Calculated properties

interstitial molecular N2 in amorphous gallium zinc oxide (Ga:Zn = 5:1), at a site beside a void where it rests at charge 0 as an N2 molecule, with N bonded to no metal, and N bonded to no metal, Fermi level at the conduction band minimum, against N2 gas / DD-PBE0 (remark: a learned potential made the glass; not checked against measurements; without dispersion; one site in one model) / E_form, charge state 0: 1.31 eV
ruthenium interstitial in amorphous Y2Si2O7, mean over cells' lowest sites / DD-PBE0 on r²SCAN geometries (remark: not checked against measurements; a learned potential made the glass) / (+4/+3) CTL above the VBM: 2.16 eV / (+3/+2) CTL above the VBM: 2.97 eV / (+2/+1) CTL above the VBM: 4.27 eV / (+1/0) CTL above the VBM: 4.78 eV / (0/-1) CTL above the VBM: 5.11 eV
splitting of the silicon–fluorine bond of Si(SiH3)3–F (a cluster mimicking silicon etched with a halogen) by solvent water with assistance from H3PO4, 3 further explicit waters, etchant at 1 mol/L, direct path with no adduct / ωB97M-V/SMD//B3LYP-D4 (remark: this method missed its lab check; the change with temperature is unreliable) / largest free energy barrier at 80 °C measured from the reactants or any preceding minimum: 85.2 kJ/mol / log10 of the per-bond transition state theory rate in s⁻¹ at 80 °C in 1 M etchant: 0.3 / largest free energy barrier at 160 °C measured from the reactants or any preceding minimum: 102.3 kJ/mol / log10 of the per-bond transition state theory rate in s⁻¹ at 160 °C in 1 M etchant: 0.6
gas-phase reaction CuBr2 → CuBr + Br / a collision-limit estimate on ωB97M-V//PBE0-D3(BJ) (remark: not checked against measurements) / log10 of the upper limit to the high-pressure-limit rate constant (s⁻¹) at 200 °C: -4.6 / log10 of the upper limit to the high-pressure-limit rate constant (s⁻¹) at 300 °C: -1.0 / log10 of the upper limit to the high-pressure-limit rate constant (s⁻¹) at 400 °C: 1.6
elementary step cyclo[CH2CH2CH2CH2CHCH]* → cyclo[CH2CH2CH2CHCHCH]* + H* over Si-terminated MoSi2(112) (tetragonal phase) / rev-vdW-DF2 (remark: not checked against measurements) / reaction energy with each species adsorbed separately: -0.17 eV
Cu(100) with one Cu atom 1.8 Å below the surface replaced by Br / RPBE on rescaled rev-vdW-DF2 geometries (remark: the same calculation in rev-vdW-DF2 missed its lab check on pure metals; metastable, as the impurity lies over 1 eV lower away from the site) / substitution energy ΔE_sub (Br source: HBr gas minus 0.5 H2, Cu sink: solid Cu): 2.69 eV / segregation energy relative to the equivalent site 5.4 Å below the surface (negative if this site is favored): 0.14 eV
YPd2O4 in I41/a, r2SCAN structure / HSE06 hybrid DFT / ballistic conductance per unit area across the (001) plane: 0.0198 ×10¹⁵ S/m² / ballistic conductance per unit area across the (100) plane: 0.283 ×10¹⁵ S/m² / ballistic conductance per unit area across the (110) plane: 0.372 ×10¹⁵ S/m² / ballistic conductance per unit area across the (101) plane: 0.246 ×10¹⁵ S/m² / ballistic conductance per unit area across the (111) plane: 0.345 ×10¹⁵ S/m²
ZrO2 (polar orthorhombic Pca2₁) doped with Ca on 3.12% of the cation sublattice and charge-balanced by vacancies on 1.56% of O sites, clamped to the polar phase's (111) plane at -3% biaxial strain, in its own lowest orientation, one quasi-random Zr31CaO63 cell / r²SCAN+rVV10 (remark: not checked against measurements) / shortest pseudocubic lattice parameter: 5.029 Å / intermediate pseudocubic lattice parameter: 5.049 Å / longest pseudocubic lattice parameter: 5.207 Å